Simulation summary

Formula  Theory  Remark  Result
chlorine diffusing along a symmetric Σ3 (112)[1-10] tilt grain boundary in BCC molybdenum  r2SCAN  this method missed its lab check  energy difference between substitutional Cl and the most stable state of Cl there 0.00 eV; energy of interstitial or interstitialcy Cl above the most favourable Cl configuration there 1.30 eV
chlorine diffusing along a symmetric Σ3 (111)[1-10] tilt grain boundary in BCC tungsten  RPBE  the same calculation in r2SCAN missed its lab check  energy difference between substitutional Cl and the most stable state of Cl there 0.16 eV; energy of interstitial or interstitialcy Cl above the most favourable Cl configuration there 0.00 eV
Cl diffusion in bulk Cu  PBEsol  the same calculation in r2SCAN missed its lab check  energy difference between substitutional Cl and the most stable state of Cl there 0.00 eV; energy of the Cl–vacancy complex on Cu sites above the most stable Cl configuration there 0.48 eV